| compound | space group | method | result |
|---|---|---|---|
| Sr3Al2Se6 | I4/mmm | MACE-MPA-0 (machine-learned potential) | elastic modulus C44 12.10 GPa; Hill-averaged Poisson ratio 0.353 |
| Mo₃TaW₂ | P4mm | HSEsol | density of states within about 0.2 eV of the Fermi energy 0.366 states/eV per atom |